Relaxed structures from a DFT study of these cases:
- an O vacancy with added S near the interface of amorphous SiO2 on amorphous InGaZnO4
- an O vacancy near the interface of amorphous SiO2 on amorphous InGaZnO4

They can include metastable forms and reference structures, such as a clean host or a free molecule. Learned potentials proposed many of the starting structures, and made any amorphous part.

A periodic cell (Ga20In20O149SSi35Zn20, charge +2), relaxed in r2SCAN:
245
Lattice="11 0 0 0 11 0 0 0 26.3236" pbc="T T T"
O 6.895 4.557 0.019
Si 9.336 10.105 0.124
O 4.774 10.298 0.067
O 7.645 9.98 0.19
O 9.787 0.562 0.528
O 6.76 1.903 0.494
O 1.551 7.496 0.519
Zn 8.865 2.165 0.641
O 4.667 3.749 0.613
Zn 0.451 5.804 0.598
Ga 6.302 0.159 0.749
O 2.178 2.527 0.753
O 2.123 10.441 0.824
In 5.395 5.819 0.905
O 9.54 6.036 1.008
O 6.609 7.511 1.155
O 10.011 9.035 1.175
In 8.602 7.594 1.874
Ga 0.928 8.736 1.891
Zn 3.021 3.891 1.988
In 1.909 1.016 2.202
O 9.069 3.24 2.227
O 1.075 4.745 2.208
O 6.062 10.782 2.513
O 4.32 5.428 2.683
Zn 4.626 9.38 2.686
O 2.744 8.465 2.834
Ga 10.717 3.623 2.89
O 0.001 7.493 3.094
O 0.748 10.255 3.147
O 6.021 2.855 3.192
O 3.521 10.938 3.347
O 0.486 2.033 3.372
Zn 7.872 2.494 3.499
O 3.166 2.55 3.461
Zn 3.685 6.999 3.746
O 8.169 8.551 3.678
Ga 5.565 4.529 3.784
O 7.03 5.642 3.933
Zn 0.83 5.919 3.887
Zn 7.418 10.291 3.866
In 5.042 1.217 4.01
Ga 2.262 9.836 4.149
O 8.566 0.829 4.257
O 5.158 8.232 4.278
O 10.388 4.535 4.532
In 10.659 0.606 4.66
In 9.975 8.176 4.775
O 2.432 6.149 4.947
Zn 6.85 7.411 4.885
Ga 2.565 2.212 5.176
O 6.191 10.898 5.294
O 1.756 0.565 5.425
In 8.42 4.941 5.381
O 4.783 4.586 5.454
O 7.314 3.149 5.6
O 2.656 9.011 5.715
O 10.554 9.845 5.771
O 4.267 1.884 5.935
O 8.603 6.966 5.862
Zn 5.045 9.316 5.969
O 0.193 7.014 6.113
O 10.118 1.855 6.338
O 1.886 3.554 6.305
Zn 10.885 3.663 6.34
Ga 3.177 4.981 6.288
In 7.917 1.222 6.366
Ga 1.909 7.51 6.484
Ga 5.653 3.505 6.732
O 6.236 7.942 6.942
O 9.453 4.773 7.303
In 2.027 10.483 7.258
O 3.03 6.396 7.442
Ga 10.01 6.628 7.514
O 8.167 10.52 7.535
O 6.155 1.83 7.628
Zn 10.038 9.825 7.632
O 4.273 10.141 7.566
Ga 4.529 0.964 7.667
O 6.596 4.904 7.677
O 4.023 3.908 7.902
Ga 7.527 8.827 7.907
O 1.568 8.632 8.191
O 2.767 1.249 8.254
Zn 10.37 1.664 8.343
Zn 5.655 6.591 8.341
O 9.229 8.126 8.304
Ga 2.408 3.041 8.431
O 8.515 2.221 8.482
O 0.32 10.997 8.476
Ga 7.974 4.029 8.604
O 0.568 3.241 8.755
O 0.367 6.149 8.78
Ga 6.848 1.442 9.415
In 2.285 6.952 9.385
O 4.36 7.61 9.472
O 6.853 9.049 9.624
O 5.068 0.682 9.696
Ga 10.775 4.668 9.657
In 4.776 9.586 9.747
Zn 4.863 4.112 9.821
O 6.644 3.269 9.945
O 8.942 4.904 9.939
Zn 0.913 9.61 9.942
O 3.152 3.045 10.236
O 6.25 6.046 10.424
O 3.449 5.567 10.576
O 2.828 10.092 10.689
O 10.32 10.308 10.823
O 7.702 0.672 10.881
In 3.118 1.106 10.883
In 8.382 9.549 10.92
O 1.356 8 11.072
Ga 7.907 5.848 11.208
O 0.52 4.964 11.329
Ga 4.761 6.721 11.302
O 9.788 2.517 11.401
Zn 2.357 4.257 11.512
O 8.928 7.317 11.664
Ga 10.576 0.882 11.796
In 7.766 2.675 11.806
O 1.268 1.595 11.914
O 4.764 8.499 12.004
O 5.742 2.487 12.369
In 0.141 6.892 12.36
Zn 10.588 3.83 12.622
O 7.614 4.649 12.585
In 2.687 8.927 12.677
O 7.559 9.469 12.852
O 3.6 1.056 12.971
O 4.547 5.706 13.057
O 9.896 0.034 13.362
O 2.427 4.151 13.444
O 2.172 6.852 13.372
Si 5.073 1.497 13.501
Ga 5.729 9.162 13.527
Zn 8.498 7.879 13.581
O 5.909 0.115 13.707
Zn 7.894 0.201 13.716
O 10.241 5.489 13.655
O 10.392 8.389 13.677
O 1.356 10.181 13.672
In 5.939 4.231 13.849
In 1.901 1.994 13.933
Si 3.095 5.605 13.883
O 8.195 2.095 13.988
O 10.841 2.648 14.123
Si 10.838 9.888 14.102
O 6.613 7.689 14.352
O 4.03 9.131 14.457
O 4.971 2.559 14.703
Si 9.446 2.535 14.961
Si 9.754 5.448 15.202
O 8.628 6.635 15.393
O 9.087 4.014 15.526
O 6.354 5.244 15.526
O 3.425 5.614 15.47
Si 6.97 6.692 15.606
O 10.451 10.048 15.677
O 2.113 1.942 15.911
Si 3.999 9.544 16.044
O 9.665 1.525 16.194
O 0.012 5.704 16.162
O 5.411 10.305 16.244
O 7.936 10.619 16.357
O 2.733 10.44 16.453
Si 9.518 10.971 16.612
O 6.284 1.619 17.021
O 4.404 3.69 17.015
Si 3.584 5.077 16.997
O 6.587 7.386 17.007
O 4.084 8.293 17.046
Si 6.539 0.016 17.117
Si 2.449 0.92 17.083
O 2.089 4.884 17.595
Si 0.596 5.517 17.65
Si 5.006 2.383 17.688
O 3.811 1.331 17.906
Si 5.203 7.452 17.863
O 4.469 6.019 17.986
O 1.266 0.881 18.175
O 9.896 10.761 18.153
O 0.672 7.006 18.286
O 10.604 4.58 18.528
O 6.506 10.55 18.668
Si 10.909 0.697 19.018
O 10.108 2.083 19.257
O 5.696 8.108 19.27
S 6.073 2.983 19.463
O 2.689 8.127 19.647
Si 1.258 7.371 19.737
Si 10.369 3.581 19.779
Si 5.887 9.629 19.856
O 4.378 10.038 20.298
O 0.243 0.002 20.422
O 3.176 3.853 20.35
O 1.495 5.983 20.522
O 0.254 8.351 20.542
O 0.688 3.505 20.701
O 9.144 4.105 20.728
Si 4.716 3.918 20.792
O 5.081 5.483 20.937
Si 3.375 8.919 20.893
Si 1.867 4.518 21.051
O 6.751 9.778 21.208
Si 0.63 9.732 21.325
O 2.208 9.691 21.693
O 4.1 7.818 21.857
O 4.938 3.116 22.177
Si 5.009 6.523 22.172
Si 8.851 3.977 22.314
O 6.531 6.968 22.416
O 7.54 3.077 22.575
O 2.094 4.682 22.637
O 10.851 9.837 22.714
Si 6.77 10.381 22.737
O 6.085 0.855 22.8
O 8.933 8.06 22.884
O 10.18 3.417 23.039
Si 6.128 2.438 23.052
O 8.583 5.426 23.064
O 8.347 10.629 23.067
Si 7.888 6.903 23.25
Si 9.457 9.514 23.413
O 4.429 5.679 23.458
O 6.107 9.395 23.815
Si 2.966 5.091 23.92
O 5.814 2.813 24.596
Si 10.59 3.429 24.61
O 2.318 6.369 24.702
O 0.773 2.358 24.846
O 2.994 3.739 24.834
O 7.582 6.941 24.855
O 9.727 9.506 24.998
O 2.836 9.106 25.077
O 3.028 0.948 25.156
O 10.912 4.927 25.198
O 9.156 3.155 25.363
Si 2.281 2.393 25.455
In 8.716 5.267 25.633
In 6.173 8.481 25.62
Si 2.739 7.588 25.692
Si 3.169 10.488 25.903
Si 5.979 3.204 26.154
O 4.293 7.283 26.166

A periodic cell (Ga20In20O149SSi35Zn20, charge +3, net moment 1 μB), relaxed in r2SCAN:
245
Lattice="11 0 0 0 11 0 0 0 26.3236" pbc="T T T"
O 6.907 4.542 0
O 4.763 10.272 0.103
O 7.644 9.961 0.227
Si 9.336 10.085 0.152
O 6.748 1.882 0.366
O 9.79 0.55 0.509
O 4.672 3.732 0.548
O 1.562 7.485 0.522
Zn 8.865 2.151 0.566
Zn 0.464 5.808 0.631
Ga 6.296 0.158 0.741
O 2.185 2.517 0.768
O 2.109 10.427 0.831
In 5.396 5.786 0.895
O 9.554 6.025 1.052
O 6.614 7.474 1.167
O 10.011 9.033 1.218
In 8.601 7.583 1.897
Ga 0.932 8.733 1.897
Zn 3.021 3.882 1.992
In 1.908 1.002 2.213
O 9.089 3.215 2.168
O 1.085 4.73 2.22
O 6.066 10.813 2.515
O 4.317 5.401 2.672
Zn 4.63 9.39 2.682
O 2.747 8.461 2.836
Ga 10.718 3.602 2.872
O 0.013 7.488 3.109
O 6.038 2.852 3.183
O 0.752 10.253 3.161
O 0.504 2.033 3.4
Zn 7.885 2.458 3.421
O 3.522 10.934 3.362
O 3.184 2.547 3.468
Zn 3.688 6.988 3.731
O 8.16 8.556 3.694
Ga 5.568 4.519 3.786
O 7.025 5.643 3.922
Zn 0.825 5.901 3.887
Zn 7.417 10.301 3.864
In 5.039 1.227 4.013
Ga 2.265 9.823 4.155
O 8.571 0.837 4.254
O 5.158 8.228 4.27
O 10.378 4.513 4.517
In 10.657 0.599 4.673
In 9.975 8.172 4.78
O 2.429 6.151 4.946
Zn 6.846 7.411 4.886
Ga 2.554 2.214 5.173
In 8.42 4.921 5.347
O 6.19 10.915 5.302
O 1.754 0.568 5.444
O 4.784 4.599 5.458
O 7.283 3.157 5.636
O 2.66 9.007 5.726
O 8.593 6.948 5.846
O 10.574 9.832 5.777
O 4.262 1.898 5.947
Zn 5.04 9.327 5.965
O 0.181 7 6.121
O 1.87 3.554 6.306
Zn 10.868 3.653 6.334
Ga 3.172 4.98 6.288
In 7.874 1.216 6.358
O 10.087 1.848 6.351
Ga 1.901 7.497 6.465
Ga 5.642 3.504 6.735
O 6.234 7.947 6.932
O 9.424 4.761 7.285
In 2.028 10.479 7.26
O 3.025 6.402 7.441
Ga 9.995 6.606 7.517
O 8.181 10.52 7.518
Zn 10.04 9.805 7.631
O 4.266 10.159 7.575
Ga 4.516 0.982 7.668
O 6.139 1.842 7.674
O 6.544 4.881 7.754
O 3.99 3.906 7.895
Ga 7.523 8.84 7.894
O 1.544 8.641 8.205
O 2.755 1.25 8.287
Zn 10.324 1.663 8.339
Zn 5.654 6.614 8.334
O 9.212 8.111 8.294
Ga 2.372 3.047 8.421
O 0.302 0.011 8.47
O 8.476 2.22 8.539
Ga 7.967 4.027 8.609
O 0.534 3.228 8.744
O 0.363 6.136 8.778
In 2.275 6.944 9.376
Ga 6.831 1.463 9.477
O 4.343 7.646 9.456
O 6.831 9.089 9.602
O 5.047 0.707 9.741
Ga 10.784 4.656 9.67
In 4.758 9.621 9.743
Zn 4.825 4.134 9.777
O 8.949 4.935 9.9
Zn 0.891 9.597 9.938
O 6.582 3.271 10.064
O 3.105 3.075 10.236
O 6.282 6.136 10.411
O 3.482 5.584 10.573
O 2.801 10.097 10.702
O 10.254 10.295 10.741
In 3.071 1.121 10.816
In 8.332 9.538 10.93
O 7.647 0.701 10.992
Ga 7.951 5.915 11.136
O 1.367 8.004 11.078
Ga 4.766 6.801 11.237
O 0.554 4.967 11.326
O 9.729 2.568 11.388
Zn 2.415 4.277 11.576
O 8.964 7.361 11.646
Ga 10.451 0.895 11.668
O 1.189 1.487 11.823
In 7.708 2.706 11.884
O 4.768 8.558 11.993
In 0.159 6.885 12.351
O 7.684 4.737 12.538
Zn 10.648 3.814 12.615
In 2.69 8.952 12.668
O 3.571 1.127 12.928
O 5.713 2.692 12.866
O 7.546 9.441 12.876
O 4.548 5.898 13.058
O 9.889 0.034 13.293
O 2.161 6.953 13.444
O 2.498 4.25 13.476
Ga 5.745 9.145 13.53
Zn 7.872 0.224 13.629
Zn 8.522 7.869 13.578
O 5.879 0.124 13.69
Si 4.977 1.46 13.655
In 6.008 4.566 13.73
O 10.278 5.49 13.65
O 10.423 8.395 13.665
O 1.343 10.241 13.72
In 1.677 1.525 13.876
Si 3.101 5.697 13.902
O 8.184 2.102 14.005
O 10.825 2.615 14.095
Si 10.793 9.903 14.084
O 6.62 7.668 14.414
O 4.06 9.142 14.477
Si 9.448 2.536 14.957
O 4.62 2.061 15.121
Si 9.815 5.448 15.197
O 8.68 6.631 15.401
O 9.134 4.024 15.529
O 3.528 5.667 15.486
O 6.406 5.221 15.565
O 10.361 10.064 15.646
Si 7.037 6.686 15.654
O 1.734 1.639 15.859
Si 4.002 9.488 16.075
O 9.618 1.534 16.206
O 0.074 5.718 16.153
O 5.329 10.383 16.348
O 7.866 10.644 16.401
O 2.636 10.224 16.485
Si 9.453 10.983 16.613
Si 4.737 2.165 16.727
Si 2.267 0.718 17.038
Si 3.647 5.108 17.004
O 4.193 8.219 17.041
O 4.495 3.717 17.087
O 6.697 7.329 17.09
Si 6.51 0.038 17.216
O 6.228 1.659 17.179
O 3.682 1.322 17.586
O 2.156 4.909 17.587
Si 0.651 5.53 17.641
Si 5.3 7.437 17.915
O 4.571 5.985 18.041
O 9.835 10.74 18.148
O 1.269 0.683 18.294
O 0.726 7.011 18.295
O 10.673 4.566 18.501
O 6.54 10.552 18.748
S 6.2 3.878 19.044
Si 10.851 0.628 19.054
O 10.133 2.071 19.218
O 5.748 8.101 19.322
Si 10.438 3.557 19.744
O 2.733 8.109 19.696
Si 1.296 7.36 19.759
Si 5.921 9.621 19.922
O 3.249 3.864 20.303
O 4.408 10.041 20.328
O 1.522 5.952 20.512
O 0.069 10.961 20.492
O 0.286 8.322 20.573
O 0.767 3.452 20.651
Si 4.769 4.064 20.727
O 9.217 4.1 20.693
Si 3.374 8.958 20.931
Si 1.916 4.49 21.027
O 5.033 5.624 20.95
O 6.782 9.752 21.269
Si 0.603 9.718 21.36
O 2.195 9.775 21.654
O 5.203 3.087 21.901
O 4.075 7.893 21.96
Si 8.944 3.983 22.292
Si 4.993 6.602 22.251
O 7.704 2.988 22.547
O 6.524 7.001 22.467
O 2.163 4.64 22.606
O 6.133 0.85 22.82
O 10.894 9.772 22.786
Si 6.812 10.372 22.792
O 8.945 8.045 22.887
Si 6.251 2.438 22.982
O 10.297 3.496 23.016
O 8.573 5.417 23
O 8.39 10.614 23.111
Si 7.906 6.887 23.262
O 4.441 5.66 23.472
Si 9.48 9.477 23.459
Si 2.968 5.078 23.927
O 6.128 9.408 23.871
O 5.831 2.922 24.469
Si 10.624 3.447 24.608
O 2.317 6.368 24.679
O 2.986 3.725 24.831
O 0.777 2.348 24.863
O 7.619 6.913 24.868
O 9.719 9.436 25.044
O 2.839 9.095 25.081
O 3.039 0.936 25.174
O 10.935 4.928 25.235
O 9.161 3.162 25.296
Si 2.285 2.378 25.471
In 8.741 5.257 25.678
Si 2.743 7.576 25.69
In 6.193 8.457 25.654
Si 3.166 10.471 25.919
Si 5.98 3.209 26.066
O 4.299 7.257 26.153

A periodic cell (Ga20In20O149SSi35Zn20, charge +2), relaxed in r2SCAN:
245
Lattice="11 0 0 0 11 0 0 0 26.3236" pbc="T T T"
Si 9.306 10.117 0.145
O 4.751 10.329 0.098
O 7.618 10.004 0.238
O 6.748 1.926 0.251
O 9.768 0.592 0.441
Zn 8.86 2.204 0.533
O 4.691 3.763 0.486
O 1.528 7.554 0.523
Ga 6.281 0.23 0.722
Zn 0.452 5.866 0.673
O 2.19 2.59 0.792
In 5.377 5.81 0.85
O 2.102 10.514 0.825
O 9.536 6.066 1.06
O 6.628 7.476 1.119
O 9.986 9.083 1.223
In 8.594 7.618 1.923
Ga 0.897 8.765 1.927
Zn 2.982 3.95 2.037
In 1.904 1.056 2.223
O 9.08 3.233 2.156
O 1.063 4.783 2.249
O 6.057 10.882 2.492
O 4.313 5.427 2.645
Zn 4.608 9.446 2.655
O 2.704 8.504 2.823
Ga 10.698 3.636 2.88
O 10.971 7.515 3.117
O 6.039 2.885 3.158
O 0.733 10.295 3.16
O 3.511 10.978 3.347
O 0.497 2.071 3.406
Zn 7.885 2.477 3.428
O 3.181 2.589 3.478
Zn 3.67 7.033 3.702
O 8.153 8.584 3.706
Ga 5.569 4.55 3.767
Zn 7.396 10.331 3.848
O 7.026 5.668 3.911
In 5.035 1.269 4.006
Zn 0.783 5.942 3.956
O 8.567 0.849 4.24
O 5.138 8.274 4.2
Ga 2.254 9.87 4.152
O 10.35 4.537 4.521
In 10.646 0.622 4.679
Zn 6.828 7.438 4.848
In 9.964 8.202 4.812
O 2.446 6.17 4.934
Ga 2.543 2.234 5.177
O 6.166 10.948 5.28
O 1.758 0.585 5.434
O 4.795 4.616 5.448
In 8.398 4.943 5.36
O 7.277 3.165 5.626
O 2.674 9.036 5.702
O 10.589 9.853 5.801
O 8.616 6.958 5.872
Zn 5.027 9.369 5.909
O 4.257 1.93 5.951
O 0.231 6.991 6.1
O 10.082 1.852 6.342
O 1.852 3.588 6.272
Zn 10.849 3.644 6.333
Ga 3.163 4.976 6.253
In 7.893 1.219 6.364
Ga 1.946 7.529 6.481
Ga 5.629 3.486 6.721
O 6.194 7.954 6.855
O 9.412 4.755 7.295
In 1.995 10.484 7.259
O 3.198 6.441 7.397
Ga 10.008 6.604 7.48
O 8.129 10.468 7.489
O 4.253 10.152 7.556
Ga 4.517 0.97 7.662
O 6.136 1.839 7.663
Zn 10.004 9.829 7.66
O 6.487 4.864 7.783
O 3.97 3.93 7.9
Ga 7.511 8.757 7.873
Zn 5.321 6.589 8.002
O 1.604 8.582 8.159
O 2.764 1.254 8.29
Zn 10.357 1.64 8.341
O 9.221 8.089 8.293
O 8.476 2.193 8.516
Ga 2.405 3.051 8.475
O 0.324 10.97 8.482
Ga 7.95 4.007 8.613
O 0.405 6.099 8.73
O 0.564 3.209 8.752
In 2.285 6.936 9.376
Ga 6.846 1.433 9.457
O 4.384 7.602 9.457
Ga 10.797 4.642 9.646
O 6.831 9.011 9.589
O 5.061 0.671 9.71
In 4.774 9.59 9.686
Zn 4.912 4.194 9.784
O 8.964 4.879 9.91
Zn 0.896 9.584 9.942
O 6.617 3.217 10.087
O 3.171 3.051 10.269
O 3.455 5.589 10.588
O 6.253 5.931 10.577
O 2.835 10.04 10.673
In 3.09 1.074 10.78
O 10.232 10.213 10.786
In 8.306 9.517 10.917
O 7.623 0.64 10.973
O 1.369 7.96 11.076
Ga 7.964 5.806 11.185
Ga 4.787 6.776 11.228
O 0.569 4.907 11.309
O 9.752 2.466 11.42
Zn 2.438 4.247 11.587
Ga 10.469 0.796 11.697
O 8.981 7.255 11.672
O 1.218 1.374 11.836
In 7.731 2.594 11.906
O 4.784 8.514 12.018
In 0.167 6.823 12.331
Zn 10.692 3.722 12.603
O 7.774 4.614 12.602
In 2.707 8.889 12.63
O 3.611 0.982 12.881
O 7.566 9.379 12.881
O 5.744 2.59 12.954
O 4.586 5.87 13.079
O 2.182 6.911 13.43
O 9.939 10.959 13.367
O 2.556 4.215 13.493
Zn 8.552 7.813 13.56
Ga 5.768 9.061 13.558
Zn 7.915 0.13 13.722
Si 4.981 1.329 13.667
In 6.038 4.517 13.698
O 10.387 5.399 13.67
O 10.448 8.303 13.696
O 5.913 0.015 13.765
O 1.384 10.121 13.761
In 1.722 1.37 13.885
Si 3.134 5.676 13.886
O 8.255 2.018 14.028
O 10.916 2.539 14.11
Si 10.827 9.803 14.131
O 6.685 7.61 14.455
O 4.1 8.98 14.547
Si 9.531 2.455 14.96
O 4.484 1.813 15.123
Si 9.908 5.37 15.204
O 8.743 6.523 15.393
O 3.54 5.699 15.489
O 9.249 3.943 15.559
O 6.414 5.16 15.564
Si 7.117 6.592 15.65
O 10.391 9.946 15.699
O 1.693 1.317 15.88
Si 4.049 9.25 16.15
O 9.682 1.448 16.207
O 0.144 5.717 16.18
O 7.887 10.589 16.374
O 5.377 10.117 16.479
O 2.696 9.958 16.64
Si 9.479 10.909 16.62
Si 4.674 2.025 16.71
O 4.305 3.574 16.898
Si 3.642 5.004 16.923
Si 2.281 0.48 17.092
O 6.183 1.548 17.099
O 6.846 7.224 17.123
O 4.261 7.91 17.083
Si 6.532 10.958 17.213
O 3.669 1.165 17.613
O 2.241 5.062 17.679
Si 0.69 5.596 17.683
Si 5.485 7.352 17.962
O 4.861 5.72 18.082
O 9.801 10.707 18.177
O 0.72 7.073 18.346
O 1.288 0.467 18.359
O 10.763 4.575 18.52
S 6.016 4.566 18.844
O 6.628 10.531 18.766
Si 10.845 0.58 19.065
O 10.237 2.075 19.155
O 5.838 8.077 19.344
Si 10.52 3.542 19.744
Si 1.301 7.372 19.824
O 2.758 8.086 19.798
Si 5.962 9.629 19.93
O 3.291 3.881 20.29
O 4.432 10.034 20.269
O 1.478 5.935 20.525
O 10.955 10.973 20.543
Si 4.801 4.311 20.634
O 0.306 8.344 20.642
O 0.833 3.426 20.674
O 9.288 4.08 20.671
Si 1.968 4.493 21.037
O 4.659 5.859 21.03
Si 3.372 9.038 20.974
O 6.783 9.775 21.293
Si 0.584 9.765 21.396
O 2.183 9.919 21.604
O 5.46 3.335 21.715
O 4.058 8.105 22.129
Si 9.012 4.036 22.27
Si 4.908 6.746 22.344
O 6.481 7.037 22.427
O 7.844 2.981 22.595
O 2.239 4.689 22.609
O 6.14 0.958 22.702
O 8.898 8.119 22.827
O 10.905 9.791 22.839
Si 6.815 10.472 22.783
Si 6.319 2.549 22.878
O 8.569 5.486 22.895
O 10.376 3.633 23.024
O 8.4 10.694 23.098
Si 7.883 6.934 23.2
Si 9.454 9.521 23.454
O 4.449 5.791 23.591
O 6.134 9.541 23.894
Si 2.967 5.166 23.96
O 5.82 3.012 24.355
Si 10.65 3.54 24.623
O 2.275 6.459 24.672
O 7.612 6.96 24.807
O 0.784 2.424 24.888
O 2.967 3.82 24.867
O 9.648 9.427 25.042
O 2.815 9.172 25.084
O 3.049 1.021 25.18
O 9.18 3.245 25.281
O 10.949 5.016 25.261
Si 2.292 2.458 25.497
In 6.197 8.512 25.645
In 8.741 5.338 25.668
Si 2.713 7.653 25.697
Si 3.158 10.547 25.921
Si 5.982 3.264 25.966
O 6.903 4.597 26.239
O 4.267 7.329 26.169

A periodic cell (Ga20In20O149SSi35Zn20, charge +2), relaxed in r2SCAN:
245
Lattice="11 0 0 0 11 0 0 0 26.3236" pbc="T T T"
Si 9.339 10.103 0.142
O 6.728 1.897 0.247
O 7.65 9.981 0.25
O 4.718 10.288 0.207
O 9.79 0.566 0.512
Zn 8.85 2.159 0.548
O 4.673 3.76 0.489
O 1.618 7.478 0.533
Zn 0.53 5.804 0.627
Ga 6.287 0.191 0.719
O 2.188 2.536 0.73
O 2.047 10.437 0.811
In 5.447 5.781 0.911
O 9.629 5.978 1.117
O 6.734 7.418 1.151
O 10.051 9.03 1.161
In 8.713 7.57 1.949
Ga 0.953 8.763 1.89
Zn 3.026 3.902 1.98
O 9.08 3.225 2.146
In 1.886 1.031 2.192
O 1.111 4.745 2.23
O 6.093 10.885 2.5
Zn 4.621 9.452 2.613
O 4.334 5.415 2.661
O 2.723 8.497 2.819
Ga 10.709 3.634 2.856
O 10.988 7.517 3.106
O 6.054 2.884 3.163
O 0.741 10.281 3.164
O 3.516 10.974 3.309
O 0.497 2.062 3.381
Zn 7.898 2.465 3.43
O 3.195 2.572 3.449
Zn 3.698 7.033 3.704
O 8.203 8.583 3.698
Ga 5.582 4.54 3.791
Zn 7.418 10.318 3.85
O 7.04 5.663 3.913
Zn 0.82 5.935 3.91
In 5.045 1.257 3.989
Ga 2.274 9.87 4.143
O 8.583 0.845 4.25
O 5.163 8.285 4.177
O 10.368 4.545 4.494
In 10.665 0.621 4.677
Zn 6.855 7.447 4.825
In 10.003 8.208 4.822
O 2.458 6.181 4.929
Ga 2.56 2.239 5.154
O 6.178 10.946 5.276
O 1.78 0.587 5.421
In 8.42 4.945 5.353
O 4.804 4.622 5.464
O 7.289 3.172 5.634
O 2.691 9.041 5.699
O 10.611 9.862 5.821
O 4.271 1.933 5.938
O 8.636 6.96 5.867
Zn 5.042 9.371 5.898
O 0.249 6.997 6.112
O 1.86 3.593 6.236
O 10.105 1.861 6.334
Zn 10.869 3.653 6.307
Ga 3.161 4.974 6.25
In 7.908 1.221 6.363
Ga 1.964 7.535 6.479
Ga 5.638 3.485 6.729
O 6.202 7.954 6.844
O 9.43 4.753 7.288
In 1.997 10.492 7.253
O 3.206 6.439 7.397
Ga 10.014 6.608 7.48
O 8.129 10.471 7.497
Ga 4.523 0.97 7.648
O 4.265 10.152 7.553
O 6.143 1.831 7.663
Zn 10.006 9.838 7.679
O 6.488 4.864 7.795
O 3.972 3.928 7.91
Ga 7.513 8.756 7.871
Zn 5.309 6.594 7.981
O 1.626 8.592 8.168
O 2.78 1.254 8.292
Zn 10.383 1.656 8.331
O 9.223 8.091 8.295
O 8.494 2.184 8.503
Ga 2.428 3.045 8.515
O 0.335 10.978 8.49
Ga 7.96 3.998 8.608
O 0.405 6.113 8.74
O 0.589 3.22 8.762
In 2.285 6.94 9.381
Ga 6.864 1.409 9.45
O 4.391 7.597 9.461
Ga 10.805 4.651 9.649
O 6.833 8.994 9.59
O 5.077 0.664 9.723
In 4.777 9.587 9.681
Zn 4.941 4.203 9.788
O 8.967 4.889 9.901
Zn 0.921 9.593 9.953
O 6.645 3.203 10.064
O 3.2 3.048 10.301
O 3.436 5.597 10.595
O 6.223 5.888 10.618
O 2.85 10.045 10.697
In 3.134 1.073 10.825
O 10.239 10.184 10.787
In 8.315 9.469 10.926
O 7.649 0.616 10.97
O 1.379 7.96 11.102
Ga 7.957 5.802 11.18
Ga 4.767 6.779 11.239
O 0.565 4.915 11.319
O 9.769 2.456 11.395
Zn 2.437 4.256 11.599
Ga 10.469 0.779 11.677
O 8.944 7.272 11.678
O 1.223 1.352 11.822
In 7.751 2.588 11.875
O 4.775 8.509 12.037
In 0.164 6.831 12.351
Zn 10.667 3.728 12.595
O 7.785 4.6 12.586
In 2.702 8.888 12.659
O 5.739 2.573 12.841
O 7.538 9.376 12.896
O 3.604 1.008 12.957
O 4.554 5.868 13.091
O 9.927 10.958 13.36
O 2.526 4.217 13.509
O 2.168 6.915 13.495
In 6.008 4.484 13.621
O 10.318 5.407 13.642
Zn 8.514 7.802 13.592
Ga 5.753 9.075 13.577
Zn 7.904 0.143 13.666
Si 5 1.382 13.688
O 10.415 8.303 13.707
O 5.904 0.05 13.823
O 1.362 10.121 13.772
In 1.683 1.379 13.871
Si 3.119 5.665 13.923
O 8.229 2.023 14.013
O 10.884 2.54 14.097
Si 10.805 9.803 14.139
O 6.628 7.609 14.491
O 4.087 9.04 14.548
Si 9.502 2.449 14.954
O 4.623 2.063 15.117
Si 9.85 5.373 15.18
O 8.674 6.509 15.393
O 6.392 5.08 15.489
O 3.567 5.632 15.527
O 9.23 3.936 15.557
Si 7.037 6.528 15.641
O 10.385 9.95 15.71
O 1.755 1.419 15.858
O 0.101 5.762 16.117
O 9.657 1.435 16.194
Si 4.043 9.303 16.152
O 5.388 10.134 16.515
O 7.909 10.539 16.505
O 2.694 10.031 16.626
Si 4.775 2.112 16.727
Si 9.495 10.905 16.664
Si 3.605 4.985 16.985
O 4.199 7.94 17.046
Si 2.329 0.567 17.063
O 6.259 1.569 17.105
O 4.454 3.642 17.147
O 6.709 7.046 17.144
Si 6.538 10.969 17.273
O 3.743 1.207 17.548
O 2.128 4.922 17.584
Si 0.631 5.591 17.617
Si 5.366 7.333 17.966
O 9.906 10.742 18.208
O 1.357 0.601 18.342
O 4.581 5.8 18.295
O 0.741 7.052 18.298
O 10.625 4.664 18.461
O 6.562 10.605 18.847
Si 10.916 0.698 19.051
O 10.236 2.159 19.064
O 5.804 8.127 19.276
Si 10.456 3.618 19.685
Si 1.093 7.47 19.813
Si 4.577 4.947 19.861
O 2.652 7.945 19.869
Si 5.882 9.635 19.943
S 5.53 3.063 20.097
O 3.044 4.83 20.232
O 4.328 9.965 20.251
O 0.171 8.667 20.362
O 0.098 0.245 20.582
O 0.822 3.574 20.558
O 9.234 4.079 20.649
O 5.299 5.985 20.817
O 0.883 6.191 20.785
Si 3.319 8.935 20.983
Si 1.675 4.817 21.094
O 6.659 9.7 21.339
Si 0.573 9.91 21.337
O 2.16 9.825 21.647
O 5.191 3.156 21.763
O 4.063 7.966 22.066
Si 8.934 4.002 22.237
Si 5.013 6.669 22.26
O 7.712 2.996 22.525
O 6.098 0.896 22.736
O 1.967 4.739 22.658
O 6.468 7.1 22.738
O 8.943 8.095 22.837
O 10.869 9.849 22.763
Si 6.767 10.418 22.816
Si 6.225 2.49 22.881
O 8.551 5.458 22.877
O 10.285 3.537 22.989
O 8.36 10.658 23.049
O 4.383 5.584 23.292
Si 7.961 6.908 23.284
Si 9.453 9.532 23.421
Si 2.948 5.066 23.887
O 6.122 9.558 24
O 5.768 2.972 24.363
Si 10.634 3.465 24.576
O 2.993 3.689 24.749
O 2.405 6.351 24.722
O 0.775 2.348 24.82
O 7.82 6.945 24.907
O 9.68 9.495 25.006
O 2.87 9.09 25.097
O 3.033 0.921 25.164
O 10.965 4.934 25.227
O 9.181 3.175 25.282
Si 2.282 2.372 25.434
Si 2.81 7.573 25.715
In 6.307 8.43 25.67
In 8.79 5.246 25.752
Si 3.154 10.471 25.939
Si 5.956 3.233 25.965
O 6.899 4.558 26.218
O 4.379 7.277 26.162
